First-principles data

ordered K₂Si₀.₅Ge₀.₅As₂ (I222, no. 23) / SevenNet-0 (machine-learned potential) / E_f -0.45 eV per atom